{"compound": "CmCl3(0001) surface", "space_group": "No. 176", "system": "thickness t = 8.2 Å", "method": "DFT (PBEsol)", "⟨dNN⟩ [Å]": 2.705, "film thickness (nucleus to nucleus) [Å]": 6.673, "minimum interatomic distance [Å]": 2.684}
{"compound": "Cu2HfSSe2(001) surface", "space_group": "No. 12", "system": "thickness t = 19.9 Å", "method": "hybrid DFT (HSE06)", "⟨dNN⟩ [Å]": 2.411, "film thickness (nucleus to nucleus) [Å]": 19.10, "minimum interatomic distance [Å]": 2.355}
{"compound": "RbLiBr2(100) surface", "space_group": "No. 71", "system": "thickness t = 8.5 Å", "method": "hybrid DFT (HSE06)", "⟨dNN⟩ [Å]": 2.659, "film thickness (nucleus to nucleus) [Å]": 6.564, "minimum interatomic distance [Å]": 2.400}
{"compound": "Ni3AgSn3", "space_group": "Cm", "system": "(010) surface, 10.2 Å film", "method": "DFT (r2SCAN)", "⟨dNN⟩ [Å]": 2.544, "film thickness (nucleus to nucleus) [Å]": 8.338, "minimum interatomic distance [Å]": 2.488}
{"compound": "Heusler FeCo2Ga(110) surface", "system": "thickness t = 6.0 Å", "method": "DFT (PBEsol)", "⟨dNN⟩ [Å]": 2.390, "film thickness (nucleus to nucleus) [Å]": 4.329, "minimum interatomic distance [Å]": 2.362}
{"compound": "BaSnS3(001) surface", "space_group": "No. 62", "system": "thickness t = 21.8 Å", "method": "hybrid DFT (HSE06)", "⟨dNN⟩ [Å]": 2.637, "film thickness (nucleus to nucleus) [Å]": 20.63, "minimum interatomic distance [Å]": 2.407}
{"compound": "NbFe3Ga2(10-10) surface", "space_group": "No. 164", "system": "thickness t = 7.1 Å", "method": "DFT (PBEsol)", "⟨dNN⟩ [Å]": 2.418, "film thickness (nucleus to nucleus) [Å]": 5.996, "minimum interatomic distance [Å]": 2.355}
{"compound": "Sc5ZrAu4(110) surface", "space_group": "No. 123", "system": "thickness t = 9.3 Å", "method": "DFT (r2SCAN)", "⟨dNN⟩ [Å]": 2.833, "film thickness (nucleus to nucleus) [Å]": 7.465, "minimum interatomic distance [Å]": 2.775}
{"compound": "Na2CdSnS4(100) surface", "space_group": "No. 82", "system": "thickness t = 16.1 Å", "method": "DFT (PBEsol)", "⟨dNN⟩ [Å]": 2.491, "film thickness (nucleus to nucleus) [Å]": 15.59, "minimum interatomic distance [Å]": 2.339}
{"compound": "Ta2Pt3S2Se8", "space_group": "No. 12", "system": "atomically thin sheet, layer count 1", "method": "r2SCAN+D3(BJ)", "⟨dNN⟩ [Å]": 2.485, "out-of-plane distance between the outermost atoms [Å]": 3.482, "cell parameter a [Å]": 3.579, "b-axis lattice constant [Å]": 31.12}
{"compound": "AgAt(110) surface", "space_group": "No. 216", "system": "thickness t = 7.0 Å", "method": "DFT (r2SCAN)", "⟨dNN⟩ [Å]": 2.873, "film thickness (nucleus to nucleus) [Å]": 5.209, "minimum interatomic distance [Å]": 2.864}
{"compound": "Ca4PdAu2Ag(11-20) surface", "space_group": "No. 166", "system": "thickness t = 7.6 Å", "method": "DFT (r2SCAN)", "⟨dNN⟩ [Å]": 2.963, "film thickness (nucleus to nucleus) [Å]": 5.238, "minimum interatomic distance [Å]": 2.869}
{"compound": "Ag2Al7", "space_group": "P-31m", "system": "(11-20) surface, 7.6 Å film", "method": "DFT (r2SCAN)", "⟨dNN⟩ [Å]": 2.684, "film thickness (nucleus to nucleus) [Å]": 6.253, "minimum interatomic distance [Å]": 2.645}
{"compound": "V2Pd(100) surface", "space_group": "No. 129", "system": "thickness t = 7.4 Å", "method": "DFT (r2SCAN)", "remark": "doubtful", "⟨dNN⟩ [Å]": 2.535, "film thickness (nucleus to nucleus) [Å]": 6.159, "minimum interatomic distance [Å]": 2.469}
{"compound": "Ag3CuIn(100) surface", "space_group": "No. 62", "system": "thickness t = 3.5 Å", "method": "DFT (r2SCAN)", "⟨dNN⟩ [Å]": 2.661, "film thickness (nucleus to nucleus) [Å]": 2.467, "minimum interatomic distance [Å]": 2.332}
{"compound": "CaVAs2O8(100) surface", "space_group": "No. 12", "system": "thickness t = 8.0 Å", "method": "DFT (PBEsol)", "⟨dNN⟩ [Å]": 1.730, "film thickness (nucleus to nucleus) [Å]": 7.700, "minimum interatomic distance [Å]": 1.584}